Simulation summary

Calculations on Nb5N4 [I4/m] with anisotropic Eliashberg theory in r2SCAN yield a T_c (anisotropic Eliashberg, r2SCAN, any SOC correction included) of 20.7 K.
Calculations on the (11-20) surface of La2MgMnO6 [R-3] with DFT (r2SCAN) yield a surface energy σ of 1.33 J/m^2.
With r2SCAN+rVV10, we obtain for BaAu₂SiSe₄ [#23] a theoretical density of 6.74 g/cc, an E_compound − E_competing phases of 26 meV per atom and a cohesive energy of the solid of 4.03 eV per atom.
Calculations on Cr2TiSe4 [C2/m] with DFT (r2SCAN) yield a largest atomic magnetic moment of 3.16 μB, a magnetic polarization J of 0.66 T, a modulus of the electron spin polarization P(E_F) of 100 % and a ferromagnetic stabilization energy relative to the lowest competing magnetic order of 26 meV per magnetic atom.
With Boltzmann equation in PBEsol, we obtain for CaHgCd2Se4 [I-42m] (temperature: 300) an average lattice thermal conductivity at 300 K from the Boltzmann transport equation (PBEsol) of 0.80 W m-1 K-1, a lattice thermal conductivity along the least conductive direction at 300 K (BTE, PBEsol) of 0.75 W m-1 K-1, a ratio of κ_ph in the most conductive direction to that in the least conductive (300 K, Boltzmann equation, PBEsol) of 1.12, a mean frequency-normalised phonon broadening at 300 K from Boltzmann transport with the PBEsol functional of 4.01 % and a κ_C/(κ_P + κ_C) at T = 300 K (PBEsol phonon BTE) of 13.11 %.
With DFT (r2SCAN), we obtain for Bi4ZnO9 [P2/c] a theoretical density of 8.61 g/cc, an E_compound − E_competing phases of 64 meV per atom and a cohesive energy of the solid of 3.70 eV per atom.
With HSE06 with spin-orbit coupling, we obtain for ZrSnSe₄ [#44] a CB-edge spin splitting Δ_c from HSE06 of 28 meV, a bandgap calculated using HSE06 with SOC of 0.38 eV, a spin splitting at the top of the valence band with the HSE06 hybrid functional of 55 meV, a HSE06 lowest direct band gap minus fundamental band gap, both including spin–orbit coupling of 0.77 eV and a ΔE_valley (VBM, HSE06) of 0.000 meV.
With r2SCAN+rVV10, for the best-conducting or the mean polarisation, we obtain for In5Sn2Bi5 [C2/m] an energy of the first plasmon for the polarisation of highest conductivity or averaged over polarisations of 12.52 eV.
With hybrid DFT (HSE06), we obtain for BaLaCuTe₃ [#62] a minimum direct CB1–CB2 splitting near the CBM (HSE06, up to 5 eV) of 0.37 eV and a larger of the electron and hole density-of-states effective masses (HSE06) of 0.669 m_e.
With r2SCAN+rVV10, we obtain for MgMoN₂ [#194] a theoretical band gap of 0.86 eV.
With r2SCAN+rVV10, we obtain for ZnBeO₂ [#122] a magnetic moment per atom of 0.00 μ_B/atom.
With isotropic Eliashberg theory in PBEsol, we obtain for YIn₇ [#225] an isotropic Migdal–Eliashberg critical temperature of 1.7 K.
Calculations on Ba₂Pt [#166] with DFT (r2SCAN) yield a formation enthalpy of -0.72 eV per atom.
With r2SCAN, with independent particles, we obtain for α-tantalum hemicarbide a thin-film extinction coefficient (k) at λ = 248 nm of 2.31 and a film refractive index at 248 nm of 2.61.
Experimentally, MgAl2O4 (Fd-3m) has a thermal conductivity of 15 W/(m K) (ceramic). With Boltzmann equation in PET-MAD, on a structure that the potential relaxed and DFT didn't, we obtain for MgAl₂O₄ (magnesium aluminum oxide) [#227] (temperature: 300) an isotropic average of the lattice thermal conductivity κ_l at 300 K from MLP-based BTE calculations of 33.72 W m-1 K-1, a lattice thermal conductivity (LTC) along the highest-LTC direction, MLFF-based BTE, 300 K of 33.72 W m-1 K-1, a min. principal κ_L (300 K, BTE, MLIP) of 33.72 W m-1 K-1, a max-to-min anisotropy ratio of the phonon thermal conductivity at 300 K from BTE calculations with a machine-learned force field of 1.00, an isotopically pure mean κ_L at 300 K (MLIP, BTE) of 34.18 W m-1 K-1 and an average phonon broadening relative to mode frequency at 300 K from the BTE with a machine-learning force field of 0.79 %.
Calculations on LaMnSi [P4/nmm] with DFT (r2SCAN) yield a formation enthalpy of -0.61 eV per atom.
With r2SCAN, with independent particles, we obtain for YScB₄ [#191] a thin-film extinction coefficient (k) at λ = 365 nm of 1.79 and a film refractive index at 365 nm of 2.61.
Calculations on Al₄SiO₈ [#2] (element: O) with BSE on r2SCAN yield a BSE core-exciton binding energy of the first O K-edge peak of -1.7 eV and an oxygen K-edge XANES linear dichroic signal of 1.09 Mb.
Calculations on a (0001)-oriented Y₆PoO₁₂ surface [#148] with r2SCAN+rVV10 yield an IP of 6.27 eV.
Calculations on a (0001)-oriented Fe₅Si surface [#164] with DFT (r2SCAN) yield a surface energy σ of 2.47 J/m^2.
Calculations on a (111)-oriented CsCl-type YAl surface with DFT (r2SCAN) yield a surface energy σ of 1.28 J/m^2.
Calculations on Sr₂CuTeO₆ (strontium copper tellurate) [#87] with r2SCAN+U yield a bulk elastic modulus of 134 GPa.
Calculations on CaSO3 [R-3] with hybrid DFT (HSE06) yield a theoretical band gap of 6.40 eV.
Calculations on AgInAl₄Te₈ [#5] with r2SCAN with the gap of HSE06, with independent particles yield a thin-film extinction coefficient (k) at λ = 193 nm of 2.25 and a film refractive index at 193 nm of 1.74.
With r2SCAN+D4, we obtain for CeMo₂O₈ (cerium(IV) molybdate) [#164] a modulus of rigidity of 19 GPa and a Young's modulus of elasticity of 48 GPa.
With DFT (r2SCAN), we obtain for orthorhombic perovskite SrOsO₃ a modulus of rigidity of 73 GPa and a Young's modulus of elasticity of 196 GPa.
Calculations on a (001)-oriented Cu₂CdGeTe₃S surface [#8] with r2SCAN+rVV10 yield a surface energy σ of 0.46 J/m^2.
Calculations on SrLaFeO₄ [#107] with hybrid DFT (HSE06) yield a theoretical E_g^dir of 3.62 eV, a theoretical density of 6.10 g/cc and an E_compound − E_competing phases of 15 meV per atom.
As measured, HfB (cubic B1, Fm-3m) has a density of 12.8 g/cm³ (theoretical, from lattice). With DFT (r2SCAN), we obtain for HfB [Cmcm] a theoretical density of 12.18 g/cc, an E_compound − E_competing phases of 25 meV per atom, a cohesive energy of the solid of 7.05 eV per atom and a DOS at the Fermi level of 0.39 per eV per atom.
With G0W0 from r2SCAN (with r2SCAN's spin-orbit coupling added), we obtain for InSbS₃ [#62] a theoretical lowest direct G₀W₀ quasiparticle gap including SOC of 2.30 eV and a theoretical offset of the smallest direct gap above the band gap in G0W0 with SOC of 0.15 eV.
With Boltzmann equation in r2SCAN+rVV10, with P's mass set to 74.9, we obtain for MgSnP2 [I-42d] (temperature: 300, mass of: P, mass: 74.9) an off-diagonal share of the phonon thermal conductivity at 300 K from r2SCAN Boltzmann transport with one atomic species assigned a different mass of 0.88 %, a four-phonon scattering fraction for heat-carrying modes at 300 K from the Boltzmann transport equation with r2SCAN and an altered atomic mass for one element of 8.9 %, a mean free path Λ_50 at which the normalized cumulative κ_lat reaches 0.5 (r²SCAN BTE, one element's mass modified, T = 300 K) of 254.5 nm, a lattice thermal conductivity along the a axis at 300 K from the Boltzmann transport equation in r2SCAN with the atomic mass of one element changed of 16.72 W m-1 K-1, a κ_L along b at 300 K (r2SCAN, phonon BTE, modified mass for one element) of 16.72 W m-1 K-1 and a c-axis lattice thermal conductivity at 300 K from the Boltzmann transport equation in r2SCAN with the atomic mass of one element altered of 18.19 W m-1 K-1.
Calculations on Ti₈C₂N₃ [#12] with r2SCAN with the coupling to phonons yield a linear specific heat coefficient γ_el (r2SCAN, incl. any SOC correction) of 21.27 mJ/(mol K²).